1. Ru(0001) slab with H adatoms in threefold fcc sites at full monolayer coverage, surface Ru atom (bonded to 2 H and 9 Ru, and to N of the adsorbate; 0.1 Å above the adsorbate-free surface's top heavy atom; one of 2 alike) beside reacted NH (turned into NH2 (with H from the slab, on Ru)), surface concentration Γ = 0.99 nm⁻²: PBEsol ΔSCF on r2SCAN+rVV10 geometries (remark: other products may be lower) Ru 3d5/2 core-level binding energy (CLBE, Fermi-level reference, aligned to one measured peak) 280.02 eV, E_B(Ru 3d5/2) − E_B(substrate Ru 3d5/2) 0.03 eV